Within anisotropic Eliashberg theory in r2SCAN, Mg2RuSi2 in C2/m is found to have a superconducting temperature by anisotropic Eliashberg theory in r2SCAN of 0.3 K.
PmHg2Te in Cmcm was studied in anisotropic Eliashberg theory in r2SCAN, where its superconducting temperature by anisotropic Eliashberg theory in r2SCAN equals 2.0 K.